Computed values

1. amorphous InGaZnO4, O atom (bonded to 1 In and 2 Ga at 1.83 to 2.24 Å), melt-quench model no. 8, without defects: LAK on r2SCAN geometries (remark: such values missed their lab check; a learned potential made the glass) electric quadrupole coupling constant C_Q of the O-17 nucleus 4.32 MHz